Calculated properties

crystal  symmetry  case  theory  result
Cu2ZnGeS4  Ama2  -  HLE17  median energy of the optical transitions 5.875 eV
BaAg2SnSe3Te  P1  -3% biaxial strain in the (001) plane  r2SCAN  median energy of the optical transitions 4.381 eV; energy relative to the unstrained cell 8.799 meV/atom; mean in-plane stress, positive in tension -1.560 GPa
Cu1 La1 Se2  P6₃/mmc  -  TASK  median energy of the optical transitions 6.566 eV
Sr2LaTaO6  R-3  -  TASK  median energy of the optical transitions 10.29 eV
Hf2 Mg1 O5  Cmcm  in the unit cell of MgNb₂O₅  PBEsol  median energy of the optical transitions 9.301 eV
Ga2 S2 Se1 Te1 Zn1  P1  uniaxial strain ∥ [001]: +1.6%  LDA  median energy of the optical transitions 4.687 eV
CuAu-type CuInS₂  -  under uniaxial strain of +1% in the [110] direction, other dimensions fixed  r2SCAN  median energy of the optical transitions 4.424 eV; energy relative to the unstrained cell 0.486 meV/atom; uniaxial stress, positive in tension 0.959 GPa
H1 Lu1 Se1  P6̄m2  -  BEEF-vdW  median energy of the optical transitions 5.160 eV